formula; theory; remark; forward barrier Ea,fwd, referenced to the adsorbed reactant [eV]
the reaction CHCHCHC* → CCHCHC* + H* on Ir(211); RPBE//rev-vdW-DF2; the barrier may be far too high, as the path may not begin at the reactant's lowest pose; 0.65
the reaction Ru(CO)* → Ru* + CO* on Ru(10-11); r2SCAN+rVV10//rev-vdW-DF2; the same calculation in rev-vdW-DF2 missed its lab check; 0.20
Si(CH3)2(OC(CH3)(CHC(CH3)(O)))* → Si(CH3)(OC(CH3)(CHC(CH3)(O)))* + CH3* on the Mo(110) surface; r2SCAN+rVV10//rev-vdW-DF2; the same calculation in rev-vdW-DF2 missed its lab check; 0.46
decomposition of surface-bound CH3CHCHC to surface-bound CH2CHCHC and hydrogen adatom on Rh(211); optB88-vdW//rev-vdW-DF2; the same calculation in rev-vdW-DF2 missed its lab check; 0.37
the reaction TiCpNCl3* → TiCpNCl2* + Cl* on N/Ti-terminated TiN(100); rev-vdW-DF2; this method missed its lab check; 0.44